r²SCAN gives Ca9Mg4Ni (space group P63/mmc, #194) a shear modulus of 12 GPa and a Young's modulus of 31 GPa.
r²SCAN gives KNa2GaS3 (space group P21/c, #14) a shear modulus of 15 GPa and a Young's modulus of 38 GPa.
r²SCAN+rVV10 predicts that YHfNi (space group P4/nmm, #129) has a shear modulus of 37 GPa and a Young's modulus of 98 GPa.
r²SCAN gives Nb3Fe20B6 (space group Fm-3m, #225) a shear modulus of 92 GPa and a Young's modulus of 241 GPa.
r²SCAN predicts that MnFe7 (space group Pmmm) has a shear modulus of 64 GPa and a Young's modulus of 169 GPa.
r²SCAN predicts that Sr2PtGa (space group Amm2) has a shear modulus of 17 GPa and a Young's modulus of 44 GPa.
r²SCAN predicts that HfNi4As2 (space group P42/mnm, #136) has a shear modulus of 65 GPa and a Young's modulus of 175 GPa.
r²SCAN predicts that Th2O(PO4)2 (space group Cmce, #64) has a shear modulus of 36 GPa and a Young's modulus of 100 GPa.
r²SCAN predicts that LaFe4Al8 (space group I4/mmm) has a shear modulus of 80 GPa and a Young's modulus of 192 GPa.
r²SCAN+rVV10 gives orthorhombic SiP2 (space group Pbam) a shear modulus of 19 GPa and a Young's modulus of 45 GPa.
r²SCAN+rVV10 predicts that Li4TiO4 (space group Cmcm, #63) has a shear modulus of 46 GPa and a Young's modulus of 117 GPa.
r²SCAN gives V3CP (space group Cmcm, #63) a shear modulus of 127 GPa and a Young's modulus of 323 GPa.
In the lab, ZrTe5 (Cmcm) shows a Young's modulus of 110 GPa (orthorhombic, single crystal, 298 K, approximate value, flexural, vibrating reed). r²SCAN+D4 gives ZrTe5 (space group Cmcm, #63) a shear modulus of 11 GPa and a Young's modulus of 29 GPa.
r²SCAN+rVV10 predicts that Ge8Te7S (space group R3m, #160) has a shear modulus of 27 GPa and a Young's modulus of 65 GPa.
r²SCAN gives Hf2Pd3Zn (space group P4mm, #99) a shear modulus of 57 GPa and a Young's modulus of 152 GPa.
r²SCAN+D4 gives CdAs2 (space group I4122, #98) a shear modulus of 22 GPa and a Young's modulus of 57 GPa.
r²SCAN+rVV10 gives Li3LaAs2 (space group P-3m1, #164) a shear modulus of 43 GPa and a Young's modulus of 103 GPa.
r²SCAN gives Sc4CO (space group Imma, #74) a shear modulus of 61 GPa and a Young's modulus of 152 GPa.
r²SCAN+rVV10 predicts that SbTeSe4 (space group P2/m, #10) has a shear modulus of 15 GPa and a Young's modulus of 39 GPa.
r²SCAN predicts that YIrGe (space group Pnma, #62) has a shear modulus of 72 GPa and a Young's modulus of 185 GPa.
r²SCAN predicts that La3CoZn (space group C2/m, #12) has a shear modulus of 15 GPa and a Young's modulus of 40 GPa.
r²SCAN+rVV10 predicts that Nb6Mo3Ru (space group P21/m) has a shear modulus of 85 GPa and a Young's modulus of 227 GPa.
r²SCAN gives ScNi2B2C (space group I4/mmm, #139) a shear modulus of 77 GPa and a Young's modulus of 206 GPa.
r²SCAN predicts that Ti2GeN (space group P63/mmc, #194) has a shear modulus of 93 GPa and a Young's modulus of 239 GPa.
r²SCAN gives D8m W5Si3 a shear modulus of 136 GPa and a Young's modulus of 353 GPa.
r²SCAN predicts that FeB-type HfSi has a shear modulus of 103 GPa and a Young's modulus of 255 GPa.
r²SCAN gives Ti5Sn2 (space group R-3m) a shear modulus of 55 GPa and a Young's modulus of 140 GPa.
r²SCAN predicts that Nb4NiBi2 (space group I4/mcm, #140) has a shear modulus of 56 GPa and a Young's modulus of 144 GPa.
r²SCAN+U predicts that ilmenite-type CaPbO3 (space group R-3, #148) has a shear modulus of 48 GPa and a Young's modulus of 127 GPa.
r²SCAN gives CaSiO3 (space group P21/c, #14) a shear modulus of 48 GPa and a Young's modulus of 124 GPa.
r²SCAN+rVV10 predicts that AuIn3O6 (space group P-1, #2) has a shear modulus of 64 GPa and a Young's modulus of 172 GPa.
r²SCAN predicts that RhPd2Be3 (space group P-3m1) has a shear modulus of 108 GPa and a Young's modulus of 276 GPa.